| Formula | Space group | System | Functional | Result |
|---|---|---|---|---|
| Ga3 Ge2 Ir1 Sc1 Y2 (011) surface | Amm2 | terminated by Sc over Ge and, on the other side, terminated by Y over Ge | DFT (r2SCAN) | average surface energy of the two slab faces 1.13 J m⁻²; average tensile surface stress (τ_11 + τ_22)/2 0.9 N/m |
| O5 Si1 Zn2 (110) surface | Imm2 | terminated by half a layer of O over ZnO | DFT (r2SCAN) | average surface energy of the two slab faces 1.05 J m⁻²; average tensile surface stress (τ_11 + τ_22)/2 -0.3 N/m |
| Cs2NaAl3F12 | R-3m | (01-12) surface, ending in half a plane of F over Cs and, on the other side, ending in half a plane of F over F | DFT (r2SCAN) | average surface energy of the two slab faces 0.53 J m⁻²; occupied surface-state energy referenced to the valence band top 0.99 eV; unoccupied surface-state position below the conduction band edge 0.28 eV; average tensile surface stress (τ_11 + τ_22)/2 0.6 N/m |
| Co12 Eu2 P7 (10-10) surface | P-6 | terminated by CoP over Co and, on the other side, terminated by Co over P and Eu | DFT (r2SCAN) | average surface energy of the two slab faces 1.65 J m⁻²; average tensile surface stress (τ_11 + τ_22)/2 0.9 N/m |
| Ni2 Y1 (111) surface | Fd-3m | terminated by Ni over Y and, on the other side, terminated by Y over 3 Ni | DFT (r2SCAN) | average surface energy of the two slab faces 1.71 J m⁻²; average tensile surface stress (τ_11 + τ_22)/2 3.4 N/m |
| Ba4 Hf1 O12 Ru3 (10-11) surface | R-3m | terminated by Ba over O and, on the other side, terminated by Hf over Ba | DFT (r2SCAN) | average surface energy of the two slab faces 1.34 J m⁻²; average tensile surface stress (τ_11 + τ_22)/2 0.4 N/m |
| In5 Sb3 Sn1 Te1 (1-11) surface | P1 | terminated by 3 In (out of 5 In) over SnSb3Te and, on the other side, terminated by 2 In (out of 5 In) over SnSb3Te | r2SCAN+rVV10 | average surface energy of the two slab faces 0.73 J m⁻²; average tensile surface stress (τ_11 + τ_22)/2 1.0 N/m |
| As1 Cr1 Ti1 (11-21) surface | P-62m | terminated by 2 As over 2 Ti and, on the other side, terminated by CrAs over Ti | DFT (r2SCAN) | average surface energy of the two slab faces 1.35 J m⁻²; average tensile surface stress (τ_11 + τ_22)/2 1.3 N/m |
| Sc3ZrSn2C2 | P3m1 | (10-10) surface, ending in Sn (out of Sc2Sn) over ScZr (out of ScZrSn) and 2 C and, on the other side, ending in Sn (out of ScZrSn) over 2 Sc (out of Sc2Sn) and 2 C | DFT (r2SCAN) | average surface energy of the two slab faces 1.34 J m⁻²; average tensile surface stress (τ_11 + τ_22)/2 1.5 N/m |
| La1 Mg4 Rh1 (101) surface | Pmma | terminated by Mg over La and, on the other side, terminated by La over Mg | DFT (r2SCAN) | average surface energy of the two slab faces 0.89 J m⁻²; average tensile surface stress (τ_11 + τ_22)/2 0.5 N/m |
| Ag1 La2 Mg4 Pt1 (001) surface | Amm2 | terminated by half a layer of La over La, 2 Mg and Pt and, on the other side, terminated by half a layer of La over 2 Mg and Ag | DFT (r2SCAN) | average surface energy of the two slab faces 0.96 J m⁻²; average tensile surface stress (τ_11 + τ_22)/2 0.9 N/m |
| Ga2 Ho3 Mn3 Si1 (11-20) surface | P-62m | terminated by 2 Mn over Ga2Si and, on the other side, terminated by Mn over 2 Ho | DFT (r2SCAN) | average surface energy of the two slab faces 1.47 J m⁻²; average tensile surface stress (τ_11 + τ_22)/2 0.8 N/m |
| Al3 Hf1 Ni1 Rh2 Zr2 (011) surface | Amm2 | terminated by Al over ZrNiAl, Al, Rh and Hf and, on the other side, terminated by Rh over Zr | DFT (r2SCAN) | average surface energy of the two slab faces 2.07 J m⁻²; average tensile surface stress (τ_11 + τ_22)/2 0.7 N/m |
| Cu3AsS4 | P-43m | (111) surface, ending in 4 S over Cu3As and, on the other side, ending in Cu3As over 4 S | DFT (r2SCAN) | average surface energy of the two slab faces 0.34 J m⁻²; average tensile surface stress (τ_11 + τ_22)/2 0.6 N/m |
| Au4 Hf1 Y1 (100) surface | P4/mmm | terminated by YAu2 over HfAu2 and, on the other side, terminated by HfAu2 over YAu2 | DFT (r2SCAN) | average surface energy of the two slab faces 1.76 J m⁻²; average tensile surface stress (τ_11 + τ_22)/2 0.6 N/m |
| MnAl2O4 spinel | Fd-3m | (100) surface, ending in half a plane of Mn over 2 O | r2SCAN+U | average surface energy of the two slab faces 1.49 J m⁻²; occupied surface-state energy referenced to the valence band top 1.03 eV; unoccupied surface-state position below the conduction band edge 0.61 eV; average tensile surface stress (τ_11 + τ_22)/2 1.4 N/m |
| Nb7 O21 Sr6 (10-11) surface | R-3 | terminated by O over NbO2 and, on the other side, terminated by NbO2 over SrO, NbO2, SrO, NbO2 and SrO | DFT (r2SCAN) | average surface energy of the two slab faces 1.44 J m⁻²; average tensile surface stress (τ_11 + τ_22)/2 0.4 N/m |
| Ag16 Ca6 N1 (100) surface | Im-3m | terminated by half a layer of Ag over Ca2Ag4 and, on the other side, terminated by half a layer of Ag over Ca4Ag4N | DFT (r2SCAN) | average surface energy of the two slab faces 0.86 J m⁻²; average tensile surface stress (τ_11 + τ_22)/2 0.8 N/m |
| Ti2CrPt | P4/mmm | (100) surface, ending in 2 Ti over CrPt and, on the other side, ending in CrPt over 2 Ti | DFT (r2SCAN) | average surface energy of the two slab faces 2.28 J m⁻²; average tensile surface stress (τ_11 + τ_22)/2 2.4 N/m |
| Cu2 Si1 Te3 (11-1) surface | Cc | terminated by 2 Cu over Te and, on the other side, terminated by 2 Te over CuSi | r2SCAN+rVV10 | average surface energy of the two slab faces 0.59 J m⁻²; average tensile surface stress (τ_11 + τ_22)/2 0.5 N/m |
| Nb3Ga2 | P4/mbm | (110) surface, ending in Nb2Ga2 over Ga and, on the other side, ending in Ga over Nb | DFT (r2SCAN) | average surface energy of the two slab faces 2.59 J m⁻²; average tensile surface stress (τ_11 + τ_22)/2 1.5 N/m |
| B4 Ir1 Ru4 Y2 (001) surface | Fmmm | terminated by Ru2Ir over 2 B and, on the other side, terminated by 2 B over Y | DFT (r2SCAN) | average surface energy of the two slab faces 2.50 J m⁻²; average tensile surface stress (τ_11 + τ_22)/2 2.9 N/m |
| S8 Zr21 (110) surface | I4/m | terminated by S over 3 Zr and, on the other side, terminated by Zr over S | DFT (r2SCAN) | average surface energy of the two slab faces 1.66 J m⁻²; average tensile surface stress (τ_11 + τ_22)/2 1.3 N/m |
| ZrNi4In | F-43m | (111) surface, ending in In over Ni and, on the other side, ending in 3 Ni over Zr | DFT (r2SCAN) | average surface energy of the two slab faces 1.83 J m⁻²; average tensile surface stress (τ_11 + τ_22)/2 2.1 N/m |